First-principles data

- HfSbY (space group P4/nmm, No. 129): optB88-vdW volume 25.0 Å³ per atom
- ordered Mg₀.₅Cd₀.₅O (space group Pmmn, No. 59): GGA-PBEsol volume 11.3 Å³ per atom